WC run on Nb2VMn3 (P63/mmc), parallel spins finished: D(E) averaged from about 0.4 eV below to about 0.4 eV above E_F = 1.333 states/eV per atom, spin polarization P close to the Fermi level = 12.44 %
r2SCAN+rVV10 run on Ti5NbIr6 (Immm) finished: D(E) averaged from about 0.4 eV below to about 0.4 eV above E_F = 0.570 states/eV per atom
r2SCAN+SOC run on Re2SSeTe2 (P3m1) finished: D(E) averaged from about 0.4 eV below to about 0.4 eV above E_F = 0.770 states/eV per atom
mBEEF run on AuCu3-type PuAl3, +4.5% equibiaxial strain in (001), other strain components zero finished: D(E) averaged from about 0.4 eV below to about 0.4 eV above E_F = 1.085 states/eV per atom, maximum local spin moment = 5.470 μB, strain energy E_s = 43.70 meV atom⁻¹, average in-plane stress (tensile positive) = 7.568 GPa
HSE06+D3(BJ) run on C18H8N4Te2 (C2/m), -2% equibiaxial strain in (001) finished: D(E) averaged from about 0.4 eV below to about 0.4 eV above E_F = 0.063 states/eV per atom
LDA run on Cu9InSn2 (P-6m2), using the Ag9InSn2 cell parameters finished: D(E) averaged from about 0.4 eV below to about 0.4 eV above E_F = 0.351 states/eV per atom
r2SCAN-L run on La6HfSc2 (C2/m) finished: D(E) averaged from about 0.4 eV below to about 0.4 eV above E_F = 1.461 states/eV per atom
rVV10 run on Co4Zn (I4/m), spins parallel finished: D(E) averaged from about 0.4 eV below to about 0.4 eV above E_F = 1.221 states/eV per atom, spin polarization P close to the Fermi level = -67.08 %, maximum local spin moment = 1.558 μB
PBEsol run on Sr2Ca2Ga3GeN4 (Pm), on the lattice of Sr2Ca2Si3GeN4 finished: D(E) averaged from about 0.4 eV below to about 0.4 eV above E_F = 0.180 states/eV per atom
PBEsol run on La8P4Se2S (C2/m), -0.8% uniaxial strain along [010] finished: D(E) averaged from about 0.4 eV below to about 0.4 eV above E_F = 0.586 states/eV per atom, strain energy E_s = 0.908 meV atom⁻¹, uniaxial tensile stress (negative in compression) = -1.319 GPa
r2SCAN run on Cu4MnNiGe2S8 (Amm2) finished: D(E) averaged from about 0.4 eV below to about 0.4 eV above E_F = 0.307 states/eV per atom, spin polarization P close to the Fermi level = 2.33 %, maximum local spin moment = 4.105 μB
r2SCAN run on Ni3Pd3AgBi (Amm2), non-spin-polarized finished: D(E) averaged from about 0.4 eV below to about 0.4 eV above E_F = 1.151 states/eV per atom, total energy minus that of the run with ferromagnetic starting moments = 28.87 meV per Ni atom
PBEsol run on HfMn3Li8 (P3m1) (remark: not the ground state) finished: D(E) averaged from about 0.4 eV below to about 0.4 eV above E_F = 0.955 states/eV per atom, spin polarization P close to the Fermi level = -50.89 %, maximum local spin moment = 3.811 μB
r2SCAN+SOC run on TaNb6WC4 (P3m1), +1% biaxial strain in the (0001) plane, other dimensions held finished: D(E) averaged from about 0.4 eV below to about 0.4 eV above E_F = 0.383 states/eV per atom
HLE17 run on InSn2Sb3 (Cmcm) finished: D(E) averaged from about 0.4 eV below to about 0.4 eV above E_F = 0.549 states/eV per atom
mBEEF run on Sr2TiRuO6 (P4/mmm), P4/mmm order with 33% unlike pairs finished: D(E) averaged from about 0.4 eV below to about 0.4 eV above E_F = 0.343 states/eV per atom
rev-vdW-DF2 run on Nb2Sn3SSe9 (P3m1), +4.5% equibiaxial strain in (0001) finished: D(E) averaged from about 0.4 eV below to about 0.4 eV above E_F = 0.397 states/eV per atom, strain energy E_s = 36.27 meV atom⁻¹, average in-plane stress (tensile positive) = 5.009 GPa
r2SCAN run on Y8C2BiPb3 (Amm2) finished: D(E) averaged from about 0.4 eV below to about 0.4 eV above E_F = 0.439 states/eV per atom
HSE06 run on Zr4Cu4Si3Ge (Pm), on the lattice of Zr4Ir4Si3Ge finished: D(E) averaged from about 0.4 eV below to about 0.4 eV above E_F = 0.338 states/eV per atom
r2SCAN+D3(BJ) run on C14H12N2Se4 (P-1) finished: D(E) averaged from about 0.4 eV below to about 0.4 eV above E_F = 0.091 states/eV per atom
PBEsol run on NbFeIrNi (Pmmm), magnetic moments in a 120° spiral finished: D(E) averaged from about 0.4 eV below to about 0.4 eV above E_F = 0.777 states/eV per atom, maximum local spin moment = 1.431 μB, total energy with respect to the ferromagnetically initialised state = 56.43 meV per Fe atom
r2SCAN run on Y3MnAl3SiGe (P-6), collinear AFM, moments changing sign from one (0001) plane to the next finished: D(E) averaged from about 0.4 eV below to about 0.4 eV above E_F = 0.326 states/eV per atom, maximum local spin moment = 3.065 μB
PBEsol run on Co6NiTi2Si2 (P3m1) finished: D(E) averaged from about 0.4 eV below to about 0.4 eV above E_F = 1.017 states/eV per atom
r2SCAN run on V3Nb3Ge2Si (P-62m), no spin finished: D(E) averaged from about 0.4 eV below to about 0.4 eV above E_F = 0.997 states/eV per atom, energy difference E − E_FM (reference initialized as FM) = 174.6 meV per V atom